DFT results

Crystal & Case & Functional & Remark & Result \\
\hline
Sb_5 on clean Ge(100)-p(2×2) with buckled dimers & lowest form found, unreacted with the surface & rev-vdW-DF2 & the same calculation in r2SCAN+rVV10 missed its lab check; may include a change of the surface itself & E$_{bind}$ per atom, free-atom reference (positive = stable) 3.11 eV; fragmentation energy into adsorbed clusters of 3 and 2 atoms 0.11 eV \\
tin cluster of 6 atoms on Ru(0001) precovered with a complete H layer in fcc threefold hollows & lowest form found, unreacted with the surface & RPBE & the same calculation in r2SCAN+rVV10 missed its lab check; a larger cell may hold a lower, longer shape; rests on an intact structure that is metastable against reacting with the surface & E$_{bind}$ per atom, free-atom reference (positive = stable) 2.62 eV; fragmentation energy into adsorbed clusters of 4 and 2 atoms -1.12 eV; fragmentation energy into adsorbed clusters of 3 and 3 atoms -1.05 eV \\
a 6-atom Fe cluster on α-cristobalite SiO2(101) with 2.4 OSiMe3 and 2.4 OH per nm² & lowest form found, unreacted with the surface & HSE06+D3(BJ)//r2SCAN+rVV10 & the same calculation in r2SCAN+rVV10 missed its lab check; may include a change of the surface itself; an atom lies within the surface; rests on an intact structure that is metastable against reacting with the surface & E$_{bind}$ per atom, free-atom reference (positive = stable) 1.78 eV; fragmentation energy into adsorbed clusters of 4 and 2 atoms 3.36 eV \\
Sn3 cluster adsorbed on clean ZrN(100) & lowest form found, unreacted with the surface & DFT (PBEsol) & the same calculation in r2SCAN+rVV10 missed its lab check; the program warned about an electronic state & E$_{bind}$ per atom, free-atom reference (positive = stable) 3.71 eV \\
a 4-atom Co cluster on bare α-MoO3(010) & lowest form found, unreacted with the surface & HSE06+D3(BJ)//r2SCAN+rVV10 & the same calculation in r2SCAN+rVV10 missed its lab check; may include a change of the surface itself; an atom lies within the surface; the program warned about an electronic state & E$_{bind}$ per atom, free-atom reference (positive = stable) 2.91 eV; fragmentation energy into adsorbed clusters of 2 and 2 atoms -0.86 eV \\
Nb_2 cluster on monolayer MoSe$_2$ & lowest form found, unreacted with the surface & rev-vdW-DF2 & the same calculation in r2SCAN+rVV10 missed its lab check; rests on an intact structure that is metastable against reacting with the surface; the program warned about an electronic state & E$_{bind}$ per atom, free-atom reference (positive = stable) 3.64 eV \\
Al_n (n = 6) on bare rutile-phase TiO$_2$(110) & lowest form found, unreacted with the surface & HSE06+D3(BJ)//r2SCAN+rVV10 & the same calculation in r2SCAN+rVV10 missed its lab check; a much lower form counts as reacted only by a slightly stretched bond; rests on an intact structure that is metastable against reacting with the surface; the program warned about an electronic state; depends on the slab's thickness & E$_{bind}$ per atom, free-atom reference (positive = stable) 3.77 eV \\
niobium cluster (n = 2) on a bare monoclinic-phase HfO$_2$($\bar{1}$11) substrate & lowest form found, unreacted with the surface & HSE06+D3(BJ)//r2SCAN+rVV10 & the same calculation in r2SCAN+rVV10 missed its lab check & E$_{bind}$ per atom, free-atom reference (positive = stable) 3.98 eV \\